Calculated properties

Task: estimate the r2SCAN+rVV10 result for a neutral Al vacancy in In3Al2As5 (C2/m) (30-atom cell, from the pure elements).
Answer: energy of formation 1.96 eV

Q: What does hybrid DFT (HSE06) give for the (100) monoclinic In2Al3P2As3 surface (C2, monoclinic) (9.1 Å thin film)?
A: The ionization energy is 4.94 eV.

Task: estimate the hybrid DFT (HSE06) result for the (10-10) hexagonal Zr3Co2Cu3 surface (P-62m, hexagonal) (11.3 Å thin film).
Answer: workfunction 3.62 eV

Task: estimate the hybrid DFT (HSE06) result for BeZnSnGeP4 (I-4).
Answer: directionally averaged hole effective mass (harmonic mean) 0.238 mₑ and mixing energy relative to Be2SnGeP4 and Zn2SnGeP4 in the I-4 structure 20.71 meV atom⁻¹

Q: What does r2SCAN+D4 give for the (100) orthorhombic InAl2NP2 surface (Imm2, orthorhombic) (5.6 Å thin film)?
A: The CBM depth below vacuum is 4.28 eV.

Q: What does DFT (PBEsol) give for the (100) orthorhombic IrB2 surface (Pmmn, orthorhombic) (4.7 Å thin film)?
A: The workfunction is 5.74 eV.

Q: What does r2SCAN+rVV10 give for O-site Cl (4-fold site) in orthorhombic MgCuVO4 (Cmcm, orthorhombic) (1 out of 16)?
A: The calculated largest energy gap near the Fermi level is 0.840 eV and the calculated E_gap (HOMO-LUMO) is 0.840 eV.

Task: estimate the DFT (r2SCAN) result for In substituting for Ru in B20 RuGe (P213) (1 in 16).
Answer: substitutional energy 1.96 eV

Q: What does SevenNet-l3i5 (machine-learned potential) give for S-site P (site 2 of 6) in trigonal Hf5S6Te4 (P3m1, trigonal) (1 out of 18) (remark: doubtful: it includes the strain energy of another functional's geometry)?
A: The substitutional energy is 1.98 eV.

Task: estimate the TM result for Pt4Ag (C2/m).
Answer: electronic density of states near the Fermi level (within about 0.2 eV) 1.395 states/eV per atom

Task: estimate the DFT-LDA result for the (100) surface of AgSO4 (I-4) (11.7 Å film).
Answer: electronic density of states near the Fermi level (within about 0.2 eV) 0.629 states/eV per atom

Q: What does r2SCAN+D3(BJ)-ATM give for Ag-site Cu (site 1 of 2) in tetragonal PtAg3 (I4/mmm, tetragonal) (1 out of 24)?
A: The electronic density of states near the Fermi level (within about 0.4 eV) is 0.267 states/eV per atom.

Q: What does DFT (r2SCAN) give for the (10-10) surface of HfIrGe (P63mc) (11.0 Å film) (remark: doubtful: the cells may differ in a second way, such as a distortion that only some of them made, so their differences needn't come from the stated change)?
A: The electronic density of states near the Fermi level (within about 0.2 eV) is 0.576 states/eV per atom.

Q: What does DFT (r2SCAN) give for a neutral Pd antisite on the Y site in cubic YScPd2 (Fm-3m, cubic) (32-site supercell, all Δμ = 0 relative to the elemental phases) (remark: doubtful)?
A: The energy of formation is 0.78 eV.

Q: What does RPA@r2SCAN give for LiH3SO (C2/m) (remark: doubtful: the cell and its end members may not have kept one structure)?
A: The mixing energy relative to LiH3O2 and LiH3S2 in the C2/m structure is 84.43 meV atom⁻¹.

Task: estimate the SevenNet-0 (machine-learned potential) result for neutral interstitial Bi in trigonal NiIn6Bi2 (P31m, trigonal) (27-site supercell, all Δμ = 0 relative to the elemental phases) (remark: doubtful: the cell, or its vacuum, may be too small for this result).
Answer: energy of formation -0.17 eV

Q: What does DFT (r2SCAN) give for Mg-site Cu in cubic Ca4MgAu (F-43m, cubic) (1 out of 4)?
A: The a is 14.51 Å, the mean dopant-site bond length (CN = 12) is 3.453 Å and the volume change per atom is -2.565 %.

Q: What does DFT (PBEsol) give for a neutral Rh vacancy in tetragonal LaMnRhGe2 (I-4m2, tetragonal) (30-site supercell, all Δμ = 0 relative to the elemental phases)?
A: The energy of formation is 2.13 eV.

Experiment gives ZnSnP2 (I-42d) a band gap of 1.66 eV (chalcopyrite, at Γ).
Task: estimate the DD-r2SCANH result for ordered chalcopyrite ZnSnP2.
Answer: calculated largest energy gap near the Fermi level 1.650 eV and calculated E_gap (HOMO-LUMO) 1.650 eV

Q: What does WC give for the (110) tetragonal Sr4AuGa surface (P4/mmm, tetragonal) (10.9 Å thin film)?
A: The electronic density of states near the Fermi level (within about 0.2 eV) is 0.841 states/eV per atom.

Q: What does hybrid DFT (HSE06) give for Cd-site Zn (site 1 of 3) in rhombohedral Cd3Hg2S2Se3 (R3m, rhombohedral) (11.1% Zn doping)?
A: The calculated largest energy gap near the Fermi level is 0.791 eV and the calculated E_gap (HOMO-LUMO) is 0.791 eV.

Task: estimate the vdW-DF3-opt2 result for the (001) orthorhombic Mg3WN3 surface (Cmcm, orthorhombic) (4.4 Å thin film).
Answer: CBM depth below vacuum 3.08 eV

Task: estimate the MACE-MPA-0 (machine-learned potential) result for rhombohedral La2Pd6P (R-3m, rhombohedral).
Answer: volume per atom 18.8 Å^3/atom

Task: estimate the hybrid DFT (HSE06) result for a neutral Al vacancy in monoclinic Y2InAlN4 (Pm, monoclinic) (32-site supercell, all Δμ = 0 relative to the elemental phases).
Answer: energy of formation 7.89 eV

Task: estimate the MGGAC result for tetragonal MnPdAl2 (P4/mmm, tetragonal).
Answer: electronic density of states near the Fermi level (within about 0.4 eV) 0.338 states/eV per atom, near-EF spin polarization 3.26 % and maximum atom-resolved spin moment 3.364 μB

Q: What does DFT (PBEsol) give for a neutral Pd interstitial in LaPd6Bi (P4/mmm) (32-atom cell, from the pure elements)?
A: The energy of formation is 1.08 eV.

Q: What does r2SCAN+SOC give for the (001) surface of V4W3 (I4/mmm) (10.6 Å film)?
A: The calculated electronic band gap is 0.00 eV.

Task: estimate the r2SCAN+D3(BJ) result for a nanosheet of monoclinic MgSn3O4 (C2/m, monoclinic) (1 layer thick).
Answer: ΔEf -1.57 eV/atom

Task: estimate the PET-OMat-S (machine-learned potential) result for Au-site Zn (11-fold site) in orthorhombic MgAu7Al2 (Fmmm, orthorhombic) (1 out of 21).
Answer: substitutional energy 0.38 eV

Task: estimate the hybrid DFT (HSE06) result for Bi substituting for Sn in AuSnInSe3 (Cmcm) (1 in 6) (remark: doubtful: it includes the strain energy of another functional's geometry).
Answer: substitutional energy 1.14 eV

Task: estimate the MACE-MPA-0 (machine-learned potential) result for tetragonal Zr5Ru4Ni (P4/mmm, tetragonal).
Answer: isotropic shear modulus μ (Hill approximation) 56.17 GPa, isotropic Young's modulus in the Voigt–Reuss–Hill (VRH) scheme 151.7 GPa, elastic modulus C11 289.4 GPa, elastic modulus C12 112.8 GPa, elastic modulus C13 118.7 GPa and elastic modulus C33 245.7 GPa

Q: What does r2SCAN+D3(BJ) give for the (11-20) rhombohedral KTiS2 surface (R3m, rhombohedral) (5.3 Å thin film)?
A: The electronic density of states near the Fermi level (within about 0.2 eV) is 0.286 states/eV per atom.